First-principles data

Compound, Symmetry, Case, Method, Calculated band gap [eV], experimental value
2H-SiC, P63mc, at 4 GPa, HSE06+D3(BJ), 3.16, "SiC (2H, P63mc) at ambient pressure: band gap = 3.2 eV"
trigonal Mg2SrAs2, "P-3m1, No. 164", -, DFT-PBEsol, 1.23, -
C, Fd-3m, at 5 GPa, GW (G0W0 from PBE), 5.57, "C (diamond, Fd-3m) at ambient pressure: band gap = 5.5 eV (298 K)"
tetragonal AlInP2, "P-4m2, No. 115", -, GW (G0W0 from PBE), 2.19, "Al0.5In0.5P (alloy, F-43m): smallest direct gap = 2.61 eV (film, 6e+17 carriers per cm³, p-type cladding layer in laser structure, photoreflectance)"